At the r²SCAN+rVV10 level, an F atom (in BF2; bonded to B) of reacted BF3 (split into BF2 (on Hf and O) and F (on Hf)) on bare (001) surface of monoclinic HfO₂ (coverage 0.95 per nm²) (remark: the surface is metastable, as it has a lower form; other products may be lower) shows a bond length F-B of 1.34 Å and a height above the adsorbate-free surface's top heavy atom of 2.1 Å.